Relaxed structures from a DFT study of these cases:
- solid C18H45B3N6 (SMILES CC(C)N(B1NB(N(C(C)C)C(C)C)NB(N(C(C)C)C(C)C)N1)C(C)C); molecular crystal
- gaseous C18H45B3N6 (SMILES CC(C)N(B1NB(N(C(C)C)C(C)C)NB(N(C(C)C)C(C)C)N1)C(C)C)

They can include metastable forms, forms that only their symmetry keeps from distorting, and reference structures, such as a clean host or a free molecule. Many lattices were held, and may come from another functional.

The crystal (C18H45B3N6), relaxed in rev-vdW-DF2 with the lattice free:
{"group": "Cc", "cell": {"a": 19.53, "b": 11.391, "c": 12.042, "beta": 114.73}, "sites": [["B", "4a", 0.2565, 0.0122, 0.1447], ["B", "4a", 0.3103, 0.2148, 0.1348], ["B", "4a", 0.3743, 0.0303, 0.1031], ["C", "4a", 0.0007, 0.4617, 0.5849], ["C", "4a", 0.0444, 0.3997, 0.7076], ["C", "4a", 0.0618, 0.0323, 0.5849], ["C", "4a", 0.1399, 0.0092, 0.6881], ["C", "4a", 0.1441, 0.0476, 0.813], ["C", "4a", 0.1746, 0.3927, 0.0208], ["C", "4a", 0.1887, 0.2374, 0.5297], ["C", "4a", 0.1996, 0.1888, 0.6552], ["C", "4a", 0.2219, 0.3789, 0.252], ["C", "4a", 0.2428, 0.4053, 0.1445], ["C", "4a", 0.266, 0.2458, 0.7619], ["C", "4a", 0.3478, 0.4899, 0.0335], ["C", "4a", 0.371, 0.4156, 0.1498], ["C", "4a", 0.405, 0.4936, 0.2641], ["C", "4a", 0.4339, 0.1514, 0.558], ["C", "4a", 0.4423, 0.1794, 0.4397], ["C", "4a", 0.4847, 0.1187, 0.9743], ["C", "4a", 0.4929, 0.2167, 0.6683], ["H", "4a", 0.0137, 0.3246, 0.7223], ["H", "4a", 0.0177, 0.0089, 0.1061], ["H", "4a", 0.038, 0.3485, 0.4748], ["H", "4a", 0.0392, 0.4699, 0.0798], ["H", "4a", 0.0488, 0.1269, 0.5717], ["H", "4a", 0.0504, 0.3151, 0.1891], ["H", "4a", 0.0557, 0.4618, 0.7833], ["H", "4a", 0.0582, 0.0042, 0.9979], ["H", "4a", 0.099, 0.3673, 0.7131], ["H", "4a", 0.1013, 0.0004, 0.8332], ["H", "4a", 0.1276, 0.4487, 0.017], ["H", "4a", 0.1331, 0.1423, 0.8159], ["H", "4a", 0.1376, 0.1997, 0.457], ["H", "4a", 0.1476, 0.0868, 0.1933], ["H", "4a", 0.1489, 0.2162, 0.667], ["H", "4a", 0.1543, 0.3012, 0.004], ["H", "4a", 0.182, 0.3338, 0.5277], ["H", "4a", 0.1847, 0.3019, 0.2359], ["H", "4a", 0.1896, 0.419, 0.9458], ["H", "4a", 0.1911, 0.4537, 0.2675], ["H", "4a", 0.1999, 0.028, 0.8864], ["H", "4a", 0.215, 0.1777, 0.169], ["H", "4a", 0.2362, 0.2174, 0.5062], ["H", "4a", 0.2566, 0.3413, 0.7631], ["H", "4a", 0.2588, 0.4988, 0.1537], ["H", "4a", 0.2717, 0.2089, 0.8499], ["H", "4a", 0.2728, 0.3632, 0.3364], ["H", "4a", 0.303, 0.4473, 0.5256], ["H", "4a", 0.3204, 0.2328, 0.7562], ["H", "4a", 0.3241, 0.1262, 0.628], ["H", "4a", 0.3267, 0.434, 0.9515], ["H", "4a", 0.3652, 0.4384, 0.7655], ["H", "4a", 0.3778, 0.185, 0.5436], ["H", "4a", 0.3958, 0.4586, 0.5343], ["H", "4a", 0.4001, 0.1314, 0.3619], ["H", "4a", 0.4031, 0.2067, 0.087], ["H", "4a", 0.4167, 0.3563, 0.1544], ["H", "4a", 0.4218, 0.4409, 0.3479], ["H", "4a", 0.4335, 0.274, 0.4197], ["H", "4a", 0.4503, 0.196, 0.9732], ["H", "4a", 0.4539, 0.0705, 0.8884], ["H", "4a", 0.4554, 0.4607, 0.7666], ["H", "4a", 0.4823, 0.2039, 0.7504], ["H", "4a", 0.4919, 0.3115, 0.6497], ["H", "4a", 0.4988, 0.1575, 0.4458], ["N", "4a", 0.2007, 0.0596, 0.6611], ["N", "4a", 0.2548, 0.1392, 0.1482], ["N", "4a", 0.3091, 0.3407, 0.1482], ["N", "4a", 0.3181, 0.0378, 0.6235], ["N", "4a", 0.3675, 0.1565, 0.1083], ["N", "4a", 0.4335, 0.0244, 0.58]]}

A free molecule (3 B, 18 C, 45 H and 6 N atoms), relaxed in rev-vdW-DF2:
72
pbc="F F F"
H -1.308 -0.805 -1.876
H 1.971 -1.223 0.706
H -0.727 1.949 1.237
H 0.267 -4.379 0.326
H 1.276 -3.222 1.215
H 1.951 -4.803 0.74
H 3.547 -2.572 -1.858
H 3.883 -3.809 -0.615
H 3.412 -2.167 -0.138
H 0.856 -3.056 -4.841
H 1.928 -3.844 -3.668
H 2.028 -2.079 -3.914
H -1.529 -3.632 -1.982
H -0.253 -4.793 -2.426
H -1.212 -4.01 -3.701
H -1.517 4.047 -0.627
H -2.983 4.704 0.159
H -3.061 4.112 -1.515
H -4.681 1.362 0.629
H -5.041 2.492 -0.704
H -4.814 3.114 0.941
H -1.498 2.524 -3.216
H -2.51 1.526 -4.298
H -1.202 0.78 -3.344
H -4.525 -0.088 -1.539
H -3.164 -0.872 -2.361
H -4.349 0.045 -3.312
H 2.486 3.257 1.573
H 0.744 3.372 1.263
H 1.463 4.291 2.608
H -0.104 1.452 4.542
H -0.051 3.229 4.37
H -0.91 2.234 3.172
H 4.066 0.752 1.532
H 4.745 -0.053 2.977
H 4.087 1.593 3.103
H 1.413 -0.712 4.631
H 3.176 -0.955 4.771
H 2.485 0.654 5.044
H 1.728 -4.252 -1.634
H -0.271 -1.791 -3.101
H -2.493 2.417 0.988
H -3.723 2.145 -2.268
H 2.099 2.246 3.77
H 2.5 -0.955 2.442
B 0.417 -1.222 -0.721
B -1.209 0.726 -0.424
B 0.719 0.407 1.226
N -0.731 -0.443 -1.128
N 1.101 -0.764 0.467
N -0.446 1.113 0.742
N 0.85 -2.383 -1.462
N -2.379 1.459 -0.848
N 1.467 0.844 2.381
C 1.289 -3.983 0.42
C 3.232 -2.961 -0.879
C 1.337 -2.933 -3.858
C -0.74 -3.848 -2.719
C -2.607 3.928 -0.527
C -4.459 2.359 0.222
C -1.99 1.546 -3.326
C -3.799 0.028 -2.357
C 1.502 3.336 2.059
C -0.02 2.276 3.818
C 3.945 0.614 2.617
C 2.395 -0.257 4.432
C 1.761 -3.409 -0.924
C 0.272 -2.694 -2.778
C -2.95 2.523 -0.009
C -2.991 1.324 -2.182
C 1.292 2.159 3.024
C 2.56 0.029 2.932

A free molecule (3 B, 18 C, 45 H and 6 N atoms), relaxed in rev-vdW-DF2:
72
pbc="F F F"
H -1.861 1.056 -0.963
H 0.944 0.64 2.133
H 1.034 -1.978 -1.141
H -3.48 1.271 2.238
H -3.416 0.913 0.503
H -4.516 2.18 1.103
H -1.742 4.328 -0.296
H -3.509 4.069 -0.299
H -2.434 2.917 -1.115
H 0.441 4.793 3.112
H -1.152 4.928 2.344
H 0.292 4.62 1.341
H -2.005 2.936 3.922
H -0.389 2.943 4.659
H -1.047 1.434 3.96
H -2.591 -3.362 -2.533
H -1.579 -4.251 -3.704
H -2.509 -2.839 -4.237
H 1.141 -1.654 -3.929
H -0.217 -1.734 -5.079
H 0.59 -3.232 -4.565
H -3.844 -1.061 -2.606
H -4.039 0.401 -3.614
H -3.461 0.538 -1.942
H -0.349 0.927 -4.225
H -1.163 1.74 -2.876
H -1.969 1.641 -4.463
H 4.304 0.344 0.827
H 3.006 1.208 1.673
H 4.507 0.795 2.543
H 2.18 -1.852 3.903
H 3.329 -0.565 4.364
H 1.742 -0.147 3.69
H 3.848 -2.017 -1.006
H 4.238 -3.717 -0.611
H 4.859 -2.402 0.41
H 1.939 -3.942 2.377
H 3.075 -4.855 1.347
H 3.695 -3.641 2.482
H -2.616 3.526 1.887
H 0.662 2.466 2.461
H -0.198 -2.901 -2.231
H -2.061 -0.81 -4.317
H 4.061 -1.598 2.297
H 1.902 -3.173 0.045
B -0.524 1.097 0.677
B -0.559 -0.588 -1.245
B 1.186 -0.803 0.613
N -1.071 0.575 -0.556
N 0.613 0.38 1.213
N 0.563 -1.251 -0.614
N -1.073 2.251 1.348
N -1.113 -1.061 -2.491
N 2.307 -1.5 1.196
C -3.522 1.725 1.237
C -2.531 3.565 -0.231
C -0.191 4.392 2.304
C -0.986 2.526 3.832
C -1.924 -3.25 -3.4
C 0.256 -2.24 -4.221
C -3.407 -0.082 -2.85
C -1.328 1.095 -3.751
C 3.783 0.439 1.792
C 2.574 -0.866 3.619
C 3.99 -2.733 -0.182
C 2.867 -3.869 1.792
C -2.422 2.788 1.091
C -0.361 2.875 2.473
C -0.719 -2.367 -3.042
C -1.971 -0.248 -3.372
C 3.198 -0.916 2.215
C 2.724 -2.815 0.685
